First-principles data

C5H9CdClN2S3 (#2) / r²SCAN+rVV10 / shortest H–C bond length 1.09 Å / shortest N–C bond length 1.17 Å / shortest C–S bond length 1.63 Å / shortest N–Cd bond length 2.28 Å / shortest H–Cl bond length 2.56 Å